O-covered Mo(110) (0.50 ML, threefold sites, 2×1), O atom (bonded to C, and to 2 Mo of the surface) of intact adsorbed CF3COOH, 0.89 nm⁻² coverage by r2SCAN ΔSCF on r2SCAN+rVV10 geometries (remark: not checked against measurements; at best metastable, as a reacted form is lower) → core-level O 1s binding-energy shift (relative to O bonded to C in gaseous CF3COOH, after adding the adsorbate-free surface's work function) -1.44 eV, initial-state part of the O 1s shift (relative to O bonded to C in gaseous CF3COOH, after adding the adsorbate-free surface's work function) 2.06 eV, final-state (screening) part of the O 1s shift (relative to O bonded to C in gaseous CF3COOH, after adding the adsorbate-free surface's work function) -3.50 eV
amorphous-phase InGaZnO4, Ga atom (bonded to 5 O at 1.88 to 1.97 Å), pristine, quenched model 7 by HSE06 on r2SCAN geometries (remark: such values missed their lab check; a learned potential made the glass) → quadrupole coupling C_Q of ⁷¹Ga 15.9 MHz
H2(ads) on NiSi2(111) with Si termination by rev-vdW-DF2 → zero-point energy change on adsorption 0.03 eV, net Bader charge on the adsorbate -0.01 e, work function change on adsorption (one adsorbate per 1.15 nm²) 0.00 eV, highest harmonic wavenumber of the adsorbate 4277 cm-1
the reaction SiN(C(CH3)(NCH(CH3)2))(CH(CH3)2)* → iPr-amd* + Si* on Ni-terminated δ-Ni2Si(100) (axes b < a < c), iPr-amd: N,N'-diisopropylacetamidinate by rev-vdW-DF2 → N-Si distance in the transition state (breaking bond) 2.74 Å, magnitude of the transition state's imaginary frequency (rigid slab) 43 cm-1, net Bader charge on the adsorbate in the transition state -0.06 e, zero-point correction to the forward barrier -0.05 eV
amorphous SiO2 film surface with an areal OH density of 4.1/nm², 1-hexyne adsorbed, in-plane cell area 1.45 nm² by transition-state theory on r2SCAN+rVV10 (remark: not checked against measurements; one patch of a glass that a learned potential made; the slab has a lower form) → Arrhenius activation energy of molecular desorption (250 °C) 0.84 eV, log10 of the prefactor of molecular desorption in s⁻¹ (250 °C) 17.2, log10 of the rate constant of molecular desorption in s⁻¹ (150 °C) 7.2, log10 of the rate constant of molecular desorption in s⁻¹ (250 °C) 9.1, log10 of the rate constant of molecular desorption in s⁻¹ (350 °C) 10.4, log10 of the rate constant of molecular desorption in s⁻¹ (450 °C) 11.3
N/Ti-terminated TiN(100) with adsorbed Ti(NH3)F by rev-vdW-DF2 → shortest bond from adsorbate Ti to surface N 1.89 Å, shortest bond from adsorbate Ti to surface Ti 2.86 Å, shortest bond from adsorbate F to surface Ti 2.21 Å, Ti-F bond length within the adsorbate 1.89 Å, Ti-N bond length within the adsorbate 2.21 Å, N-H bond length within the adsorbate 1.03 Å
Si, In_Si-V_Si associate, total spin moment of 0 μB in the +1 charge state and 1 μB in the 0 charge state by r2SCAN (remark: it has rearranged away from the named sites; this method missed its lab check) → transition level above valence band (+1/0) 0.18 eV, transition level below conduction band (+1/0) 0.60 eV
Re [P63/mmc], interstitial O at the I2 stacking fault on (0001) by PBEsol on r2SCAN geometries (remark: not checked against measurements) → segregation energy (on the lowest site in the fault, negative if bound) -0.041 eV